HSE06 hybrid DFT gives a zinc–magnesium defect pair (Zn<sub>Ga</sub>–Mg<sub>Ga</sub>) in hexagonal gallium(III) nitride (ground-state configuration in each charge state) (remark: not checked against measurements) a change in charged-state formation energy at E<sub>F</sub> = VBM, q = -1, hydrostatic ΔV/V = -1.5% of 96 meV, a change in charged-state formation energy at E<sub>F</sub> = VBM, q = -1, hydrostatic ΔV/V = +1.5% of -100 meV, a strain-induced shift in formation energy under -2% in-plane biaxial strain on (001), q = -1, E<sub>F</sub> = E<sub>VBM</sub> of 54 meV, a strain-induced shift in formation energy under +2% in-plane biaxial strain on (001), q = -1, E<sub>F</sub> = E<sub>VBM</sub> of -266 meV, an E<sub>form</sub>(ε = -1%) − E<sub>form</sub>(ε = 0), uniaxial σ ∥ [100], q = -1, E<sub>F</sub> = E<sub>V</sub>, lowest-energy orientation of -68 meV and an E<sub>form</sub>(ε = +1%) − E<sub>form</sub>(ε = 0), uniaxial σ ∥ [100], q = -1, E<sub>F</sub> = E<sub>V</sub>, lowest-energy orientation of -80 meV. HSE06 on r2SCAN geometries gives the P-4m2 phase of Si<sub>3</sub>Ge with selenium substituted for 6.25% of its germanium atoms (7.5×10²⁰ dopants per cm³) (chemically ordered alloy, periodic neutral impurities, r2SCAN lattice of the undoped host, spin-orbit coupling neglected) (remark: not checked against measurements; its carriers are neither clearly free nor bound; the conduction band edge is ill-defined) a dopant-induced shift of the lowest CBM sublevel of -0.460 eV, a spectral weight (split conduction band edge, lowest level) of 68 %, a doping-induced shift of the second-lowest level of the split conduction band edge of 0.217 eV and a spectral weight of the second-lowest CBM-derived level of 22 %. r2SCAN meta-GGA predicts that Na interstitial at the (111) intrinsic stacking fault in zinc(II) sulfide (ZnS) (F-43m) (net charge +1 e) has a QTAIM charge of Na at the energetically most favorable site in the fault of 0.82 e, a nearest-neighbour distance of Na at the lowest-energy site in the fault of 2.602 Å, a Bader charge of Na far from the fault of 0.81 e and a Na nearest-neighbour distance far from the fault plane of 2.586 Å. PBEsol on rescaled r2SCAN geometries predicts that an extra F atom in amorphous Ta50N32O18 (in one cell, at the highest saddle of the easiest endless path, with nearby atoms Ta 1.99, Ta 2.12, N 2.28 Å away, without zero-point energy) (remark: not checked against measurements; for H in metallic glasses such barriers are mostly above the measured ones; a learned potential made the glass) has an E<sub>a</sub> for permeation from F<sub>2</sub>(g) per atom of -1.23 eV and a diffusion activation energy E<sub>D</sub> of 2.51 eV. ωB97M-V/SMD//B3LYP-D4 predicts that TS1 of aqueous Si-Ge oxidation by H<sub>2</sub>O<sub>2</sub> in the SiGe cluster model SiF<sub>3</sub>-Ge(SiH<sub>3</sub>)<sub>3</sub> (3 further explicit waters, etchant at 1 mol/L, multistep oxidation; at this point: Si-O forms and H transfer) has a Wiberg index of the scissile Si–Ge bond to the leaving group of 0.87, an intrinsic atomic orbital partial charge on the central silicon atom of 1.69 e, a charge of the departing Ge atom in the intrinsic atomic orbital basis of -0.37 e and a Wiberg bond index of the forming Si–O bond of 0.41. rev-vdW-DF2 on r2SCAN+rVV10 geometries gives one NH3 molecule in TiSi<sub>2</sub>O<sub>6</sub> (amorphous) (lowest-energy site in one cell, centered 2.42 Å from the nearest atom of the pristine glass, shortest contact H–O 2.17 Å) (remark: not checked against measurements; a learned potential made the glass; bonds of the glass change) an insertion energy (from the gas phase, negative when bound) of -1.18 eV. r2SCAN with semicore states predicts that a Ga atom (bonded to 4 O at 1.82 to 1.94 Å) in amorphous In-Ga-Zn-O (In:Ga:Zn = 5:1:6) (defect-free, melt-quenched sample 5) (remark: such values missed their lab check; a learned potential made the glass) has a ⁷¹Ga QCC (C_Q) of 24.0 MHz. r2SCAN meta-GGA gives CoAl (Pm-3m) (in compression along [111], other stresses relaxed) (remark: past the first instability in r2SCAN) a σ<sub>true</sub> (compression positive) at compressive strain ε = 30% of 413.6 GPa. PBE0-D3(BJ) on a saddle from the learned potential OrbMol-v2 gives the gas-phase abstraction Rh(Me-amd)(CO)2 + F → Rh(CH3NC(CH2)NCH3)(CO)2 + HF (Me-amd: N,N'-dimethylacetamidinate) (remark: not checked against measurements; DFT didn't confirm this saddle) a relative electronic energy of the doublet TS (separated reactants = 0) of -111.9 kJ/mol. r2SCAN meta-GGA gives Ta_Si at the CoSi<sub>2</sub>(111) (Si-terminated)/TaN(0001) (WC-type, N-terminated) coincidence interface (most stable solute position, Γ = 1/0.86 atoms/nm², 7:12 interface supercell, twisted by 10.9°, TaN lattice strained -2.2% and -2.2%) (remark: an idealized interface, with no sites tried inside the TaN; a lower structure may exist; the clean interface may be only metastable) a shortest Ta–N interatomic distance involving the solute of 1.95 Å, a shortest Ta–Co interatomic distance involving the solute of 2.42 Å, a q<sub>Bader</sub> of the Ta solute of 2.00 e and a Voronoi cell volume of the Ta solute of 11.4 Å^3. r2SCAN+rVV10//rev-vdW-DF2 predicts that the reaction MoCp2Cl2(g) + 5/7 (CH3)3CNH2(g) → Mo(s) + 16/7 CpH(g) + 5/7 CH3CN(g) + 2 HCl(g) (remark: this method missed its lab check, putting depositions too far uphill) has a reaction energy without zero-point or thermal corrections of 3.94 eV, a Gibbs free energy change at 200 °C for gaseous reactants and products each at 1 bar of 1.02 eV, a Gibbs free energy change at 300 °C for gaseous reactants and products each at 1 bar of 0.50 eV and a Gibbs free energy change at 400 °C for gaseous reactants and products each at 1 bar of -0.01 eV. harmonic transition-state theory on RPBE//rev-vdW-DF2 gives the reaction Ti(N(CH3)2)3(Cp)* → Ti(N(CH3)2)2(Cp)* + N(CH3)2* on Si-terminated C54-TiSi2(111) precovered with 8.8 Si per nm² (cell cross-section 1.82 nm^2) (remark: the surface itself rearranges; the search may have missed a lower arrangement of the layer; may be too fast, as any rise to the separated fragments isn't counted) a log10 of the fraction of gas-phase collisions with the surface that lead to reaction at 300 °C of -17.4. HSE06 hybrid DFT gives C on O's site next to Ti on Hf's site in monoclinic HfO2 (P21/c) (charge -1, spin 1/2, on the O site with 4 Hf at a mean 2.20 Å, about C1 symmetry, nucleus: O with 3 Hf at 2.04 to 2.15 Å, 2.93 Å from the atom with the most spin) (remark: this charge is never the stable one) a smallest-magnitude principal value of the ¹⁷O hyperfine tensor of -4.42 MHz, a ¹⁷O HFC principal value A<sub>ii</sub> (second largest in magnitude) of -4.55 MHz, a largest-magnitude principal value of the ¹⁷O hyperfine tensor of -16.5 MHz and a core-polarization contribution to the ¹⁷O isotropic hyperfine coupling constant of 3.08 MHz. HSE06 hybrid DFT predicts that a hafnium–hafnium defect pair (Hf<sub>Al</sub>–Hf<sub>Al</sub>) in wurtzite aluminium nitride (P6<sub>3</sub>mc) (charge +1, spin 1/2, about Cs symmetry, nucleus: Al with 4 N at 1.87 to 1.91 Å, 3.08 Å from the atom with the most spin) (remark: the isotropic part lacks core polarization) has a smallest-magnitude principal value of the ²⁷Al hyperfine tensor of 0.45 MHz, an intermediate-magnitude principal value of the ²⁷Al hyperfine tensor of -11.2 MHz and a largest-magnitude principal value of the ²⁷Al hyperfine tensor of -11.3 MHz. r2SCAN+rVV10 predicts that ZB Zn<sub>0.67</sub>Mg<sub>0.33</sub>O containing aluminum dopants on 8.33% of cation sites and compensating cation vacancies at a site fraction of 4.17% (relaxed lattice parameters and positions (zero stress), one Zn<sub>26</sub>Mg<sub>16</sub>Al<sub>4</sub>O<sub>48</sub> SQS, no configurational averaging) has a Q<sub>Bader</sub>(Zn), mean of 1.27 e, a Q<sub>Bader</sub>(Mg), mean of 1.73 e, a Q<sub>Bader</sub>(Al), mean of 2.56 e and a Q<sub>Bader</sub>(O), mean of -1.48 e. DD-PBE0 on HSE06 geometries predicts that an oxygen–yttrium defect pair (O<sub>i</sub>–Y<sub>La</sub>) in hexagonal lanthanum(III) oxide (charge -1, spin 1/2, about Cs symmetry, nucleus: La with 7 O at 2.38 to 2.84 Å, 3.55 Å from the atom with the most spin, mean of 2 alike) (remark: this charge is never the stable one) has an integrated spin magnetization in the atom's Voronoi volume of -0.003 electrons.